Simulation summary

| compound | method | valence band lineup (film measured from the substrate) [eV] | conduction band lineup (film measured from the substrate) [eV] |
|---|---|---|---|
| Fm-3m NaCl(100) on Pbam Bi2Al4O9(010), fit 3 | r²SCAN+rVV10 with HSE06 band edges | -0.138 | 2.69 |
| Pm-3m CsCl(110) on R3m CsGeI3(11-20) | r²SCAN+rVV10 with HSE06 band edges | -1.56 | 3.96 |